Task: estimate the SCAN+rVV10 result for KBiSSe (R3m) (remark: doubtful).
Answer: orientationally averaged effective hole mass (harmonic average) 1.615 m₀

Task: estimate the r2SCAN result for Ba3Sc2Cu2O5S2 (I4/mmm).
Answer: orientationally averaged effective hole mass (harmonic average) 1.262 m₀

Q: What does LDA give for CaTlInBr$_4$ (Cm)?
A: The orientationally averaged effective hole mass (harmonic average) is 1.296 m₀, the highest Γ-point phonon frequency of the simulation cell is 214.8 cm^-1 and the E$_{mix}$ (ref. CaTl$_2$Br$_4$ and CaIn$_2$Br$_4$, both C2/m) is 0.326 meV atom⁻¹.

Task: estimate the PBEsol result for RbPbTlBr$_6$ (P312) (remark: doubtful).
Answer: orientationally averaged effective hole mass (harmonic average) 3.982 m₀

Q: What does optB88-vdW give for BaMg$_3$Te$_4$ (P6$_3$/mmc)?
A: The orientationally averaged effective hole mass (harmonic average) is 0.222 m₀.

Q: What does AM05 give for MgIn$_2$S$_4$ (magnesium thioindate) (I$\bar{4}$2m) (remark: doubtful)?
A: The orientationally averaged effective hole mass (harmonic average) is 0.569 m₀.

Task: estimate the HLE16 result for CaSb$_2$SnO$_6$ (R3) (remark: doubtful).
Answer: orientationally averaged effective hole mass (harmonic average) 6.009 m₀

Q: What does TASK give for Na$_2$PbSnCl$_6$ (R3)?
A: The orientationally averaged effective hole mass (harmonic average) is 1.329 m₀.

Q: What does r2SCAN+D3(BJ)-ATM give for K$_2$PdF$_3$Cl (Amm2) (remark: doubtful)?
A: The orientationally averaged effective hole mass (harmonic average) is 1.672 m₀.

Task: estimate the PBEsol result for KAuH$_3$ (I4/mmm).
Answer: orientationally averaged effective hole mass (harmonic average) 0.186 m₀, G$_{Hill}$ 15.04 GPa, E$_{VRH}$ 36.55 GPa, C$_{11}$ 40.25 GPa, C$_{12}$ 9.28 GPa and C$_{13}$ 12.18 GPa

Q: What does SCAN+rVV10 give for HfSn$_2$Se$_6$ (C2/m)?
A: The orientationally averaged effective hole mass (harmonic average) is 0.437 m₀.

Q: What does LDA give for InAl5P4As2 (P3m1)?
A: The orientationally averaged effective hole mass (harmonic average) is 0.284 m₀.

Q: What does GFN1-xTB (tight binding) give for Ag2TeI4 (I4/m) (remark: doubtful)?
A: The orientationally averaged effective hole mass (harmonic average) is 3.667 m₀.

Q: What does AM05 give for CsLiSO$_4$ (lithium caesium sulphate) (F$\bar{4}$3m) (remark: doubtful)?
A: The orientationally averaged effective hole mass (harmonic average) is 2.969 m₀.

Task: estimate the r2SCAN result for RbSnAs (P3m1).
Answer: orientationally averaged effective hole mass (harmonic average) 0.336 m₀

Task: estimate the r2SCAN result for In$_3$Ga$_2$AlP$_2$As$_4$ (P1).
Answer: orientationally averaged effective hole mass (harmonic average) 0.218 m₀, highest Γ-point phonon frequency of the simulation cell 392.3 cm^-1 and E$_{mix}$ (ref. Ga$_5$AlP$_2$As$_4$ and In$_5$AlP$_2$As$_4$, both R3) 9.752 meV atom⁻¹

Task: estimate the GLLB-SC result for Ga$_2$TeSH$_2$ (P1) (remark: doubtful).
Answer: orientationally averaged effective hole mass (harmonic average) 3.115 m₀

Task: estimate the HSE12 result for MgCd$_3$S$_2$Te$_2$ (Amm2).
Answer: orientationally averaged effective hole mass (harmonic average) 0.349 m₀, G$_{Hill}$ 16.48 GPa, E$_{VRH}$ 44.43 GPa, highest Γ-point phonon frequency of the simulation cell 303.7 cm^-1, ν (Hill average) 0.348 and longitudinal acoustic velocity (polycrystalline average) 3.830 km s⁻¹

Task: estimate the PBEsol result for Li5CuO4 (C2/m) (remark: doubtful).
Answer: orientationally averaged effective hole mass (harmonic average) 3.134 m₀

Task: estimate the PBEsol result for LiAg$_2$La$_3$O$_6$ (C2/m) (remark: doubtful).
Answer: orientationally averaged effective hole mass (harmonic average) 1.772 m₀

Task: estimate the LDA result for Cs$_2$POF$_5$ (I4mm) (remark: doubtful).
Answer: orientationally averaged effective hole mass (harmonic average) 2.778 m₀

Q: What does r2SCAN+rVV10 give for Ca$_2$ZnO$_3$ (Immm)?
A: The orientationally averaged effective hole mass (harmonic average) is 1.870 m₀.

Task: estimate the vdW-DF-cx result for ScAgO$_2$ (P6$_3$/mmc) (+1% (0001) biaxial strain).
Answer: orientationally averaged effective hole mass (harmonic average) 1.947 m₀, E(ε) − E(0) 1.974 meV atom⁻¹ and mean in-plane stress σ$_∥$ (positive = tensile) 2.258 GPa

Q: What does r2SCAN+D3(BJ) give for As$_2$OSe$_2$ (C2/m) (remark: doubtful)?
A: The orientationally averaged effective hole mass (harmonic average) is 0.631 m₀.